{"compound": "Sc2InSe", "space_group": "R3m", "method": "r2SCAN", "shear modulus [GPa]": 39.9, "Young's modulus [GPa]": 101, "Poisson ratio": 0.27, "density [g/cm³]": 5.22, "hydrostatic bulk modulus [GPa]": 72.3, "universal anisotropy index": 0.26}
{"compound": "orthorhombic Mg2GaSbN4", "space_group": "Pmn21", "method": "r2SCAN", "shear modulus [GPa]": 74.5, "Young's modulus [GPa]": 191, "Poisson ratio": 0.28, "density [g/cm³]": 4.79, "hydrostatic bulk modulus [GPa]": 143, "universal anisotropy index": 0.14}
{"compound": "AsSeS", "space_group": "C2/m", "method": "r2SCAN+rVV10", "shear modulus [GPa]": 15.2, "Young's modulus [GPa]": 38.9, "Poisson ratio": 0.28, "density [g/cm³]": 4.54, "hydrostatic bulk modulus [GPa]": 27.8, "universal anisotropy index": 2.7}
{"compound": "tetragonal magnesium mercury cadmium sulfide (MgHg2CdS4)", "space_group": "I-42m", "method": "r2SCAN+rVV10", "shear modulus [GPa]": 15.2, "Young's modulus [GPa]": 42.2, "Poisson ratio": 0.39, "density [g/cm³]": 5.62, "hydrostatic bulk modulus [GPa]": 61.6, "universal anisotropy index": 1.4}
{"compound": "hexagonal barium strontium gallium silicide (BaSrGa2Si2)", "space_group": "P63/mmc", "method": "r2SCAN", "shear modulus [GPa]": 44.9, "Young's modulus [GPa]": 106, "Poisson ratio": 0.19, "density [g/cm³]": 4.61, "hydrostatic bulk modulus [GPa]": 55.0, "universal anisotropy index": 0.15}
{"compound": "orthorhombic ZnAlF5·2H2O", "space_group": "Imma", "method": "r2SCAN", "shear modulus [GPa]": 37.7, "Young's modulus [GPa]": 96.9, "Poisson ratio": 0.28, "density [g/cm³]": 3.08, "hydrostatic bulk modulus [GPa]": 71.7, "universal anisotropy index": 0.52}
{"compound": "orthorhombic nickel indium gallium oxide (NiInGaO4)", "space_group": "Imma", "method": "r2SCAN+U", "shear modulus [GPa]": 77.5, "Young's modulus [GPa]": 205, "Poisson ratio": 0.32, "density [g/cm³]": 6.50, "hydrostatic bulk modulus [GPa]": 189, "universal anisotropy index": 0.12}
{"compound": "tetragonal intermetallic FeRuIr2", "space_group": "P4/mmm", "method": "r2SCAN", "shear modulus [GPa]": 182, "Young's modulus [GPa]": 453, "Poisson ratio": 0.24, "density [g/cm³]": 16.6, "hydrostatic bulk modulus [GPa]": 294, "universal anisotropy index": 0.25}